Simulation summary

Task: estimate the r²SCAN+D3(BJ) result for Sr2CaBr6 (strontium calcium bromide) (No. 12).
Answer: formation enthalpy -2.57 eV atom⁻¹

Task: estimate the r2SCAN result for CrIr5 intermetallic (No. 189).
Answer: volume per atom 13.8 Å³ per atom

Q: What does r2SCAN give for Sr2Ta2O7 (strontium tantalum oxide) (No. 36) (uniaxial strain ε = +0.75% along [010])?
A: The effective mass of electrons is 0.73 m₀.

Q: What does MACE-MPA-0 (machine-learned potential) give for Sc4Pd4SnPb intermetallic (No. 128)?
A: The G_VRH is 34.86 GPa, the Hill-averaged Young's modulus is 92.01 GPa, the highest zone-center phonon frequency of the computed cell is 211.9 cm⁻¹, the ΔE vs. P4/m order is -1.848 meV/atom, the Poisson's ratio (Voigt–Reuss–Hill average) is 0.320 and the aggregate compressional wave velocity VP is 4.088 km s⁻¹.